Formula	System	Theory	Remark	Result
amorphous SiO2 film surface with an areal OH density of 4.1/nm²	reaction O-H* + HfCp(NMe2)3 → O-Hf(C5H5)(NMe2)2* + HNMe2 (HfCp(NMe2)3 = (cyclopentadienyl)tris(dimethylamido)hafnium) at a full inhibitor layer of benzotriazole (bound by benzotriazole + OH* → C6H4N3* + H2O; 2.1 per nm²), supercell area 1.45 nm², p_gas = 10 Pa	transition-state theory on HSE06-D3(BJ)//r2SCAN+rVV10	not checked against measurements; from a constrained structure, not a true saddle; one patch of a glass that a learned potential made; the slab has a lower form; the top may be a constrained point on the way into the layer; with estimated vibrations	log10 of the net rate per site in s⁻¹, ignoring competing reactions (150 °C) 3.0; log10 of the net rate per site in s⁻¹, ignoring competing reactions (250 °C) 1.8; log10 of the net rate per site in s⁻¹, ignoring competing reactions (350 °C) 1.0
bare amorphous HfO2	reaction MoCl5 → MoCl4* + Cl* at a full inhibitor layer of aniline (bound by aniline → C6H6N* + H*; 1.7 per nm²), less one molecule per cell,, 1.19 nm² cell, gas at 10 Pa	transition-state theory on rev-vdW-DF2//r2SCAN+rVV10	not checked against measurements; its electronic state is in doubt; one patch of a glass that a learned potential made; the product can fall back, so it assumes a further step that takes 1 s; the reference layer relaxed to a lower form; with estimated vibrations	log10 of the net rate per site in s⁻¹, ignoring competing reactions (250 °C) 0.6; log10 of the net rate per site in s⁻¹, ignoring competing reactions (400 °C) 0.5; log10 of the net rate per site in s⁻¹, ignoring competing reactions (550 °C) 0.4
bare W(110)	reaction Hf(OtBu)4 → Hf(OtBu)3* + OtBu* (Hf(OtBu)4 = tetrakis(tert-butoxo)hafnium) at a full inhibitor layer of ethanol (bound by EtOH → C2H5O* + ½ H2; 6.7 per nm²), less one molecule per cell,, 1.48 nm² cell, gas at 10 Pa	transition-state theory on r2SCAN+rVV10	not checked against measurements; a higher saddle may lie on the way; a product has no bond to the surface, and might desorb; an inhibitor lifts off the surface, over an unknown barrier; from a constrained structure, not a true saddle; includes a rearrangement of the surface; the inhibitors move aside, over an unknown barrier; the product can fall back, so it assumes a further step that takes 1 s; the reference layer relaxed to a lower form; with estimated vibrations	log10 of the net rate per site in s⁻¹, ignoring competing reactions (150 °C) -30.4; log10 of the net rate per site in s⁻¹, ignoring competing reactions (250 °C) -28.8; log10 of the net rate per site in s⁻¹, ignoring competing reactions (350 °C) -27.6
amorphous Si3N4 with 4.3 NH2 and 4.3 NH per nm²	reaction [C5H7O2]* + HfCp(OMe)3 → OMe* + [C5H7O2]Hf(C5H5)(OMe)2 (HfCp(OMe)3 = (cyclopentadienyl)trimethoxohafnium) at a full inhibitor layer of acetylacetone (enol) (bound by Hacac + NH2* → C5H7O2* + NH3; 3.4 per nm²), 1.16 nm² cell, gas at 10 Pa	transition-state theory on rev-vdW-DF2//r2SCAN+rVV10	not checked against measurements; from a constrained structure, not a true saddle; its edge-sharing tetrahedra may be unusually reactive; one patch of a glass that a learned potential made; the final products' energy is unknown; the slab has a lower form; with estimated vibrations	log10 of the net rate per site in s⁻¹, ignoring competing reactions (150 °C) -49.9; log10 of the net rate per site in s⁻¹, ignoring competing reactions (250 °C) -41.4; log10 of the net rate per site in s⁻¹, ignoring competing reactions (350 °C) -35.7
bare Ru(0001) surface	reaction [I]* + Ru(EtCp)2 → EtCp* + [I]Ru(EtCp) (Ru(EtCp)2 = bis(ethylcyclopentadienyl)ruthenium) at a full inhibitor layer of iodoethane (bound by EtI → C2H4* + I* + ½ H2; 2.5 per nm²), supercell area 1.57 nm², p_gas = 10 Pa	transition-state theory on rev-vdW-DF2//r2SCAN+rVV10	not checked against measurements; from a constrained structure, not a true saddle; with estimated vibrations	log10 of the net rate per site in s⁻¹, ignoring competing reactions (150 °C) -34.9; log10 of the net rate per site in s⁻¹, ignoring competing reactions (250 °C) -27.7; log10 of the net rate per site in s⁻¹, ignoring competing reactions (350 °C) -22.8
amorphous Al2O3 film surface with an areal OH density of 7.2/nm²	reaction MoCl5 → MoCl4* + Cl* at a full inhibitor layer of 1-octanethiol (bound by OctSH + OH* → C8H17S* + H2O; 4.5 per nm²), less one molecule per cell,, supercell area 1.11 nm², p_gas = 10 Pa	transition-state theory on optB88-vdW//r2SCAN+rVV10	not checked against measurements; a product has no bond to the surface, and might desorb; a surface atom is drawn up, over an unknown barrier; from a constrained structure, not a true saddle; one patch of a glass that a learned potential made; the product can fall back, so it assumes a further step that takes 1 s; the slab has a lower form; with estimated vibrations	log10 of the net rate per site in s⁻¹, ignoring competing reactions (250 °C) -9.9; log10 of the net rate per site in s⁻¹, ignoring competing reactions (400 °C) -10.8; log10 of the net rate per site in s⁻¹, ignoring competing reactions (550 °C) -11.3
bare TiN(100)	reaction Ru(tmm)(CO)3 → Ru(tmm)(CO)2* + CO* (Ru(tmm)(CO)3 = tricarbonyl(trimethylenemethane)ruthenium) at a full inhibitor layer of 1,2,4-triazole (bound by triazole → C2H2N3* + ½ H2; 5.6 per nm²), less one molecule per cell,, 1.78 nm² cell, gas at 10 Pa	transition-state theory on optB88-vdW//r2SCAN+rVV10	not checked against measurements; a higher saddle may lie on the way; an unconfirmed saddle; its electronic state is in doubt; with estimated vibrations	log10 of the net rate per site in s⁻¹, ignoring competing reactions (150 °C) -12.2; log10 of the net rate per site in s⁻¹, ignoring competing reactions (250 °C) -10.3; log10 of the net rate per site in s⁻¹, ignoring competing reactions (350 °C) -9.3